First-principles data

Calculations on AsMg2P3Sn2 (space group C2) with r2SCAN+rVV10 yield a D_calc of 3.71 g cm⁻³, an E_compound − E_competing phases of 2 meV/atom and an E_coh per atom of 3.44 eV atom⁻¹. With r²SCAN, we obtain for Ge2Ni5Th (space group Immm) (spin-paired calculation) a D_calc of 9.70 g cm⁻³, an E_coh per atom of 5.03 eV atom⁻¹ and a Fermi-level density of states of 0.892 per eV per atom. Calculations on C2TaZr2 (space group C2/c) with r²SCAN yield a D_calc of 8.71 g cm⁻³, an E_compound − E_competing phases of 48 meV/atom, an E_coh per atom of 7.73 eV atom⁻¹ and a Fermi-level density of states of 0.32 per eV per atom. With r2SCAN+rVV10, we obtain for AgCdTe3Tl (space group Cm) a D_calc of 6.44 g cm⁻³, an E_compound − E_competing phases of 56 meV/atom, an E_coh per atom of 2.61 eV atom⁻¹ and a Fermi-level density of states of 0.01 per eV per atom. With r²SCAN, we obtain for AuBe5-type Cu5Zr a D_calc of 8.52 g cm⁻³, an E_compound − E_competing phases of 1 meV/atom and a Fermi-level density of states of 0.63 per eV per atom. Calculations on AgF6KNi2 (space group P4/mmm) with r2SCAN+U yield a D_calc of 4.99 g cm⁻³ and an E_compound − E_competing phases of 14 meV/atom. Calculations on BaO4SiSr (space group P-3m1) with r²SCAN yield a D_calc of 4.82 g cm⁻³, an E_compound − E_competing phases of 95 meV/atom and an E_coh per atom of 6.04 eV atom⁻¹. Calculations on O8Ta2Zn3 (space group C2/c) with r²SCAN yield a D_calc of 7.16 g cm⁻³, an E_compound − E_competing phases of -1 meV/atom and an E_coh per atom of 5.75 eV atom⁻¹. Calculations on BaGe3Ni (space group I4mm) with r²SCAN yield a D_calc of 6.77 g cm⁻³, an E_compound − E_competing phases of 41 meV/atom, an E_coh per atom of 4.10 eV atom⁻¹ and a Fermi-level density of states of 0.36 per eV per atom. Calculations on ScAl2CON (space group R-3m) with r²SCAN yield a D_calc of 3.51 g cm⁻³, an E_compound − E_competing phases of 24 meV/atom and an E_coh per atom of 6.22 eV atom⁻¹. With r²SCAN, we obtain for Hf4C3P (space group R-3m) a D_calc of 11.77 g cm⁻³, an E_compound − E_competing phases of 21 meV/atom, an E_coh per atom of 7.61 eV atom⁻¹ and a Fermi-level density of states of 0.13 per eV per atom. With r²SCAN, we obtain for AsMnRu (space group P-62m) a D_calc of 8.66 g cm⁻³, an E_compound − E_competing phases of -73 meV/atom, an E_coh per atom of 4.52 eV atom⁻¹ and a Fermi-level density of states of 0.20 per eV per atom. With r²SCAN, we obtain for Ba4O5Sr (space group I4/m) a D_calc of 5.82 g cm⁻³, an E_compound − E_competing phases of 15 meV/atom and an E_coh per atom of 5.20 eV atom⁻¹. With r²SCAN, we obtain for AlB6BiO18Sr6 (space group R-3) a D_calc of 4.68 g cm⁻³, an E_compound − E_competing phases of -11 meV/atom and an E_coh per atom of 6.21 eV atom⁻¹. Calculations on rock-salt MgSe (spin-paired calculation) with r2SCAN+rVV10 yield a D_calc of 4.23 g cm⁻³ and an E_coh per atom of 3.73 eV atom⁻¹. Experimentally, MgSe (phase not stated) has a cohesive energy of 662 kJ/mol, or 3.43 eV per atom (heats of formation). Experimentally, MgSe (rock salt, Fm-3m) has a density of 4.21 g/cm³. Calculations on GaPr2 (space group Pnma) with r²SCAN yield a D_calc of 6.72 g cm⁻³, an E_compound − E_competing phases of 18 meV/atom and a Fermi-level density of states of 0.88 per eV per atom.